Ag2ZnGeTe4 in I-42m
functional: PET-OMat-S (machine-learned potential)
formation enthalpy: -0.18 eV per atom

At2I in C2
functional: HISS
theoretical smallest valence-to-conduction band gap at the same k-point: 1.788 eV

FeZnP₂O₇ in P1, No. 1
functional: DFT (r2SCAN)
mean atomic volume: 11.1 Å³ per atom

K₂SiCl₆ in Fm3̄m, No. 225
functional: WC
remark: doubtful
harmonic average of the effective mass of holes over crystal directions: 1.366 m_e

Li2Zn3Al in R-3m
functional: DFT (PBEsol)
mean atomic volume: 15.6 Å³ per atom

MgTiN2 in R-3m, at 1.5 GPa
functional: MS-PBEl
mean atomic volume: 9.9 Å³ per atom

AuAgN₄Te₂ in P1̄, No. 2, ε_[010] = +0.75%, uniaxial
functional: r2SCAN+D3(BJ)
mean atomic volume: 26.2 Å³ per atom

InGa2AlO6 in P1
functional: DFT (PBEsol)
shear modulus (VRH average): 73.81 GPa
VRH Young's modulus: 195.1 GPa
largest normal-mode wavenumber at the simulation cell's Brillouin-zone center: 740.1 cm⁻¹
mixing energy relative to In₃AlO₆ and Ga₃AlO₆ in the R3̄ structure: 23.16 meV per atom
Poisson's ratio (Voigt–Reuss–Hill average): 0.322
longitudinal sound velocity v_l (polycrystalline): 6.837 km/s

LiF2 in P-1
functional: hybrid DFT (HSE06)
theoretical E_gap: 4.39 eV

TiW3S5Te3 in P3m1
functional: r2SCAN+D3(BJ)
mean atomic volume: 20.7 Å³ per atom

NbCu₃SeTe₃ in R3m, No. 160
functional: DFT (PBEsol)
formation enthalpy: -0.31 eV per atom

Zn₄CdSe₄Te in Imm2, No. 44, 0.5 GPa
functional: DFT (PBEsol)
lowest q = 0 optical phonon frequency ν_opt (minus sign if imaginary): 33.97 cm⁻¹

AlZnIrTi in F4̄3m, No. 216
functional: DFT-LDA
remark: doubtful: the gap is so narrow that the bands may be inverted
CBM effective mass: 1.21 m_e

ZnZrGe₂ in P4/nmm, No. 129
functional: hybrid DFT (HSE06)
remark: without LO-TO splitting
highest Γ-point phonon frequency: 237 cm⁻¹

In₂O₃ in Pbcn, No. 60, ε_[010] = -1.5%, uniaxial
functional: DFT-LDA
theoretical smallest valence-to-conduction band gap at the same k-point: 0.909 eV
lab value: unstrained In2O3 (Ia-3): band gap = 2.61 eV

V₄Hf in C2/m, No. 12, keeping the HfNb₄ lattice
functional: DFT (r2SCAN)
density of states within about 0.2 eV of the Fermi energy: 1.752 states/eV per atom